Computed values

Sr11P10 (space group I4/mmm) / r2SCAN+rVV10 / density of states at the Fermi level 0.31 per eV per atom